First-principles data

With DD-RSH-CAM, we obtain for a chromium-for-aluminum substitution (CrAl) in cubic aluminum antimonide (remark: this charge state isn't settled) a shortest Cr–Sb bond length, q = -2 of 2.68 angstrom and a Cr off-site displacement, q = -2 of 0.06 angstrom.